H2 adsorbed on Rh(111) precovered with 13.9 H per nm², 1.01 nm² cell by optB88-vdW//rev-vdW-DF2 (remark: the same calculation in rev-vdW-DF2 missed its lab check on clean surfaces; it may split as it lands) -> adsorption energy relative to that on the clean surface (positive = destabilized) 0.28 eV
amorphous In-Zn oxide (In:Zn = 1:3), Zn atom (bonded to 4 O; 3.88 Å from the defect) at an O vacancy (charge +2; the missing O was bonded to 3 In and 1 Zn; nearest metals In at 2.0 Å, In at 2.2 Å, In at 2.6 Å, Zn at 2.8 Å and Zn at 2.9 Å) by r2SCAN (remark: such values missed their lab check; a learned potential made the glass; includes a lasting rearrangement of the glass; the sign means little, as η is near 1) -> nuclear quadrupole coupling constant C_Q of ⁶⁷Zn 10.7 MHz, EFG asymmetry parameter η 0.93
MgO in Fm-3m, No. 225, H_O center, defects of charge +1 at 1 × 10²⁰ cm⁻³, no scattering by free electrons or holes by PBEsol (partly with r2SCAN force constants) + T-matrix and Boltzmann transport (remark: the same calculation in r2SCAN missed its lab check on dopants that give free carriers) -> LTC at 300 K with the defect modelled solely by its mass difference ΔM 53.5 W/mK
Sn on W's site in free-standing monolayer 2H-WS2 by HSE06 -> most positive stable charge state 1 e, lower limit of the stable charge-state range -2 e
gas-phase dissociative electron attachment e⁻ + Hf(CH2SiMe3)Cl3 → Hf(CH2SiMe3)Cl2⁻ + Cl by PBE0-D3(BJ)//ωB97X-D3(BJ) (remark: not checked against measurements) -> thermochemical threshold at 0 K 4.38 eV
OH-terminated amorphous Al2O3 (7.2 OH nm⁻²), GaCl3 adsorbed, 1.11 nm² periodic slab, gas held at 10 Pa by transition-state theory on HSE06-D3(BJ)//r2SCAN+rVV10 (remark: not checked against measurements; includes a surface proton's move; one patch of a glass that a learned potential made; the slab has a lower form) -> log10 θ_mol,eq (fractional, non-reactive) at 250 °C 0.0
Co(0001) (clean surface), Si atom (in Cl2Si; bonded to 2 Cl, and to 3 Co of the surface) of reacted Si2Cl6 (split into Cl3Si2 (on Co) and 3 × Cl (on Co)), at a coverage of 1.19/nm² by RPBE ΔSCF on r2SCAN+rVV10 geometries (remark: its lab check passed, but had no case like this; other products may be lower) -> Si 2p3/2 binding energy (referenced to the Fermi level, calibrated to one measured line) 100.66 eV
(0001) surface of 4H-SiC with every top-layer Si atom terminated by a single OH, surface O atom (bonded to Si, and to Si of the adsorbate; 0.1 Å above the adsorbate-free surface's top heavy atom) beside the adsorbed product of the step O-H* + SiMe3(NMe2) → O-SiMe3* + HNMe2, at a coverage of 1.02/nm² by HSE06 ΔSCF on r2SCAN+rVV10 geometries (remark: its lab check passed, but had no case like this; an idealized termination; the product may have lower forms) -> oxygen 1s ionisation energy referred to the adsorbate-free surface's vacuum level after calibration against a single measured line 536.14 eV